According to r2SCAN+rVV10, the etch step F2(g) → F (on a further Si and a further Ge) + F (on a further Si), with the surface's Si-Ge parted (the first reaction of F2 near the Si-Ge dimer bond of (*GeF)(*Si)2SiF) on (2×1)-reconstructed Si0.5Ge0.5(100) surface with each dimer atom terminated by one fluorine atom (near the site: one Ge that starts bonded to F at 1.75, Si at 2.40, Si at 2.47 and Ge at 2.44 Å, 1.22 nm² cell) (remark: one random arrangement of the alloy) has a TS bond distance of the F–F bond cleaved in the reaction of 1.45 Å.